compound & space group & functional & remark & atomic volume [Å³ per atom] \\
\hline
RhW & No. 221 & r²SCAN & doubtful: the cell isn't fully relaxed & 15.2 \\